Simulation summary

Formula & Space group & Functional & Mean distance from the Pd site to its 10 nearest neighbours [Å] \\
\hline
CoPd3SiGe3 & Pm & PBEsol & 2.680 \\
Co2Pd2GeSi3 & Pm & PBEsol & 2.641 \\
WPdSi & Cm & r2SCAN & 2.746 \\